Computed values

- NiSe6IBr (P1): HSE06 hybrid DFT (remark: doubtful: it includes the strain energy of another functional's geometry) excess enthalpy over a mechanical mixture of P-1 NiSe6Br2 and P-1 NiSe6I2 1.796 meV atom⁻¹